Calculated properties

[HSE06+D3(BJ)] ordered Hf0.5Ti0.5SSe (C2/m, No. 12), N dopant on a S site (N_S), substituted fraction x = 1/12: energy of substitution = 1.57 eV
[r2SCAN] Ni5GeS2 (I4/mmm, No. 139), O dopant on a S site (O_S), substituted fraction x = 1/8 (remark: doubtful: it includes the strain energy of another functional's geometry): energy of substitution = 0.25 eV
[WC] Rh2SrO6 (P-31m, No. 162), neutral Sr interstitial (Sr_i), 27-atom supercell: electronic DOS in a window of about ±0.4 eV centered on the Fermi energy = 0.689 states/eV per atom, spin polarization around the Fermi energy = -8.95 %, net μ_spin per cell = 6.776 Bohr magnetons, largest local spin magnetic moment μ_spin = 0.619 Bohr magnetons
[PET-MAD-S 1.6 (machine-learned potential)] LaCuZnGa2 (I-4m2): volume per atom = 18.7 Å³/atom